DFT results

Compound; Case; Functional; Remark; Result
free pair of neutral chromium and tantalum atoms; lowest-lying state found, unrestricted orbitals; scalar-relativistic LDA; unlike r2SCAN's; 2M_S at R = 0.4 Å 1
free pair of neutral bromine and barium atoms; lowest-lying state found, unrestricted orbitals; scalar-relativistic r²SCAN; -; "2M_S at R = 0.3 Å 1; 2M_S at R = 0.35 Å 1; 2M_S at R = 0.4 Å 1; 2M_S at R = 0.45 Å 1; 2M_S at R = 0.5 Å 1; 2M_S at R = 0.6 Å 5"
free pair of neutral sodium and platinum atoms; lowest-lying state found, unrestricted orbitals; scalar-relativistic r²SCAN; -; "2M_S at R = 0.25 Å 1; 2M_S at R = 0.3 Å 1; 2M_S at R = 0.35 Å 1; 2M_S at R = 0.4 Å 1; 2M_S at R = 0.45 Å 1; 2M_S at R = 0.5 Å 1"
free pair of neutral bromine and thallium atoms; lowest-lying state found, unrestricted orbitals; scalar-relativistic r²SCAN; -; "2M_S at R = 1.6 Å 0.00; 2M_S at R = 1.8 Å 0.00; 2M_S at R = 2 Å 0.00; 2M_S at R = 2.2 Å 0.00"